r2SCAN+rVV10 gives the etch step (*Ge)GeHCl2 + HF(g) + H2O(g) → *GeH + GeHCl2F(g) + H2O(g) (HF breaking the last Ge-Ge back bond, with H2O as the proton's relay) on (111) surface of germanium with every outermost atom terminated by a single hydrogen atom (in-plane cell area of 1.25 nm²) a change in the cell's outward dipole (after the step, with any gaseous product gone, from the surface before the step) of 0.30 e Å.
r2SCAN+rVV10 predicts that the band of the O-H stretch of hydrogen-bonded OH bonded to Si (the higher in wavenumber of 2 such; one mode per cell) at the reacting site before the step O-H* + SiMe3(NMe2) → O-SiMe3* + HNMe2 on α-quartz SiO<sub>2</sub>(0001) with 9.7 geminal silanols per nm² (simulation cell of 1.4 nm²) (remark: such values missed their lab check in r2SCAN+rVV10) has a harmonic wavenumber of 3568 cm-1 and a harmonic wavenumber with D in place of H of 2600 cm-1.